Q: What does B2GP-PLYP-D3(BJ)//ωB97X-D3(BJ) give for dissociative attachment of a free electron to an isolated IrCl molecule to form Ir⁻ and Cl (remark: not checked against measurements; includes a large, rough spin-orbit shift)?
A: The thermochemical threshold energy at 0 K is 1.96 eV.

Q: What does B2GP-PLYP-D3(BJ)//ωB97X-D3(BJ) give for the gas-phase dissociative electron attachment e⁻ + ZnEt(SH) → ZnEt + SH⁻ (remark: not checked against measurements)?
A: The thermochemical threshold energy at 0 K is 1.42 eV.

Q: What does CCSD(T)//ωB97X-D3(BJ) give for Sb(SH)⁻ formation through loss of neutral SH in DEA to gaseous Sb(SH)<sub>2</sub> (remark: not checked against measurements)?
A: The thermochemical threshold energy at 0 K is 0.96 eV.

Q: What does ωB97M-V//ωB97X-D3(BJ) give for Cl⁻ formation from gas-phase SbCl by electron attachment with loss of atomic Sb (remark: not checked against measurements)?
A: The thermochemical threshold energy at 0 K is -0.43 eV.

Task: estimate the B2GP-PLYP-D3(BJ)//ωB97X-D3(BJ) result for the gas-phase dissociative ionization e⁻ + NbMe5 → NbMe4 + CH3⁺ + 2 e⁻ (remark: not checked against measurements).
Answer: thermochemical threshold energy at 0 K 11.72 eV

Q: What does B2GP-PLYP-D3(BJ)//ωB97X-D3(BJ) give for the gas-phase dissociative ionization e⁻ + AlCl2(dmae) → AlCl(dmae)⁺ + Cl + 2 e⁻ (dmae: 2-dimethylaminoethoxo) (remark: not checked against measurements)?
A: The thermochemical threshold energy at 0 K is 10.91 eV.

Task: estimate the r2SCAN-D4//ωB97X-D3(BJ) result for the gas-phase dissociative ionization e⁻ + GaCl(NEt2) → Ga(NEt2)⁺ + Cl + 2 e⁻ (remark: not checked against measurements).
Answer: thermochemical threshold energy at 0 K 9.81 eV

Q: What does PBE0-D3(BJ)//ωB97X-D3(BJ) give for Cl⁺ fragment ion production via e⁻ + SiCl<sub>2</sub>(NH<sub>2</sub>)<sub>2</sub> → SiCl(NH<sub>2</sub>)<sub>2</sub> + Cl⁺ + 2e⁻ in the gas phase (remark: not checked against measurements)?
A: The thermochemical threshold energy at 0 K is 17.80 eV.

Task: estimate the PBE0-D3(BJ)//ωB97X-D3(BJ) result for the electron-attachment-induced fragmentation of vapor-phase GeBr<sub>3</sub>I into GeBr<sub>2</sub>I⁻ and neutral Br (remark: not checked against measurements).
Answer: thermochemical threshold energy at 0 K -0.74 eV

Q: What does r2SCAN-D4//ωB97X-D3(BJ) give for Cl-atom loss on electron ionization of gaseous CHFClBr (products: CHFBr⁺ + Cl + 2 e⁻)?
A: The thermochemical threshold energy at 0 K is 11.70 eV.

Task: estimate the r2SCAN-D4//ωB97X-D3(BJ) result for the gas-phase dissociative electron attachment e⁻ + Zr(OiPr) → Zr⁻ + OiPr (remark: not checked against measurements; an atom's spin-orbit lowering may be too small).
Answer: thermochemical threshold energy at 0 K 4.13 eV

Task: estimate the CCSD(T)//ωB97X-D3(BJ) result for electron-impact polar dissociation of VH gas to H⁻ + V⁺ (remark: not checked against measurements).
Answer: thermochemical threshold energy at 0 K 8.49 eV

Task: estimate the r2SCAN-D4//ωB97X-D3(BJ) result for the gas-phase dissociative ionization e⁻ + Pd(OAc) → Pd⁺ + OAc + 2 e⁻ (remark: not checked against measurements).
Answer: thermochemical threshold energy at 0 K 11.33 eV

Q: What does ωB97M-V//ωB97X-D3(BJ) give for the OH⁺ + Nb(OH)3 + 2e⁻ fragmentation channel of gas-phase Nb(OH)4 under electron impact (remark: not checked against measurements; a ground state's spin is unsure)?
A: The thermochemical threshold energy at 0 K is 17.37 eV.

Task: estimate the r2SCAN-D4//ωB97X-D3(BJ) result for the gas-phase ion-pair formation e⁻ + CF3CH2OH → OCH2CF3⁺ (rearranged) + H⁻ + e⁻ (parent molecule: 2,2,2-trifluoroethanol) (remark: not checked against measurements).
Answer: thermochemical threshold energy at 0 K 11.54 eV

Task: estimate the ωB97M-V//ωB97X-D3(BJ) result for the gas-phase dissociative electron attachment e⁻ + TaCl2(NMe2) → TaCl(NMe2)⁻ + Cl (remark: not checked against measurements; a ground state's spin is unsure; spin-contaminated).
Answer: thermochemical threshold energy at 0 K 4.13 eV

Q: What does CCSD(T)//ωB97X-D3(BJ) give for gas-phase dissociative attachment (e + Ru(NH<sub>2</sub>) → NH<sub>2</sub> + Ru⁻) (remark: not checked against measurements; an atom's spin-orbit lowering may be too small)?
A: The thermochemical threshold energy at 0 K is 1.62 eV.

Task: estimate the B2GP-PLYP-D3(BJ)//ωB97X-D3(BJ) result for the electron-attachment-induced fragmentation of vapor-phase SiF<sub>2</sub>(NiPr<sub>2</sub>) into SiF(NiPr<sub>2</sub>)⁻ and neutral F (remark: not checked against measurements).
Answer: thermochemical threshold energy at 0 K 4.80 eV

Task: estimate the CCSD(T)//ωB97X-D3(BJ) result for ion-pair production in the gas phase (e + BF(OH<sub>2</sub>) → B(OH<sub>2</sub>)⁺ + F⁻ + e) (remark: not checked against measurements; the neutral has a lower form).
Answer: thermochemical threshold energy at 0 K 10.46 eV

Task: estimate the PBE0-D3(BJ)//ωB97X-D3(BJ) result for the gas-phase dissociative electron attachment e⁻ + TeHMe → TeMe + H⁻ (remark: not checked against measurements).
Answer: thermochemical threshold energy at 0 K 2.04 eV

Task: estimate the r2SCAN-D4//ωB97X-D3(BJ) result for the gas-phase dissociative ionization e⁻ + Mo(NtBu)Me2 → MoMe2 + NtBu⁺ (rearranged) + 2 e⁻ (remark: not checked against measurements).
Answer: thermochemical threshold energy at 0 K 10.24 eV

Q: What does r2SCAN-D4//ωB97X-D3(BJ) give for the gas-phase dissociative electron attachment e⁻ + ZrMeCl → ZrMe + Cl⁻ (remark: not checked against measurements; a ground state's spin is unsure)?
A: The thermochemical threshold energy at 0 K is 1.76 eV.

Q: What does r2SCAN-D4//ωB97X-D3(BJ) give for the electron-attachment-induced fragmentation of vapor-phase SbOCl into SbO⁻ and neutral Cl (remark: not checked against measurements)?
A: The thermochemical threshold energy at 0 K is 1.84 eV.

Q: What does ωB97M-V//ωB97X-D3(BJ) give for dissociative electron attachment to gas-phase HfClBr<sub>3</sub> yielding Br⁻ and HfClBr<sub>2</sub> (remark: not checked against measurements)?
A: The thermochemical threshold energy at 0 K is 1.21 eV.